- TaVO5 (Pnma), C substituting for O (site 3 of 4), 1 in 20: PBEsol total spin magnetic moment of the cell 2 μB
- Y2Ag2Sn (P4/mbm): PBEsol (remark: without LO-TO splitting) ω_max(Γ) 191 cm⁻¹
- Fe₁₀B₄GaGe (No. 97): PBEsol net spin moment 1.1 μ_B/atom
- calcium tin oxide CaSnO₃ (No. 148), Gd_Ca center, 25% Gd-doped: PBEsol a 5.589 Å, length of lattice vector c 15.11 Å, ⟨dNN⟩ (dopant site, 6-fold coordination) 2.330 Å, change in average atomic volume 2.301 %